amorphous InGaZnO4 generated with a cooling rate of 270 K/ps, O atom (neighbours Ga at 1.82 Å (which has 4 O), Zn at 1.93 Å (4 O), In at 2.11 Å (4 O); 2.73 Å from the defect) at an O vacancy (charge +1; the missing O was bonded to 1 In and 3 Zn; nearest metals In at 1.8 Å, Zn at 2.2 Å, Zn at 2.4 Å, Zn at 2.5 Å and Ga at 3.5 Å); DFT (r2SCAN) (remark: a learned potential made the glass; it may ionize in a larger cell; this form is never the stable one in HSE06); l = 0 component of the spin population in the atom's PAW augmentation sphere: 0.009 electrons; p component of the local spin magnetization in the PAW sphere: 0.049 electrons
a-In–Ga–Zn–O with cation ratio In:Ga:Zn = 2:1:3, Zn atom (neighbours O at 1.89, 1.94 and 1.96 Å; nearest metal In at 2.97 Å; 1.82 Å from the defect) at an O vacancy (charge +1; the missing O was bonded to 2 In and 2 Zn; nearest metals In at 1.8 Å, Zn at 1.8 Å, Zn at 2.4 Å, In at 2.4 Å and Zn at 3.7 Å); DFT (r2SCAN) (remark: a learned potential made the glass; it may ionize in a larger cell; this form is never the stable one in HSE06); l = 0 component of the spin population in the atom's PAW augmentation sphere: 0.016 electrons; p component of the local spin magnetization in the PAW sphere: 0.031 electrons; nd↑ − nd↓ in the atom's PAW sphere: 0.017 electrons